Calculations on C6H10Cl4N4Sn [P-1, #2] with HISS yield a computed minimum direct energy gap of 2.783 eV.